Computed values

Co3 Ir1 Zr2 (R-3m)
functional: HISS
mean density of states in a window of roughly ±0.2 eV centred on E_F: 0.642 states/eV per atom

Al6 Ni1 Pt4 Rh1 (I4/mmm)
functional: HISS
theoretical band gap E_g: 0.00 eV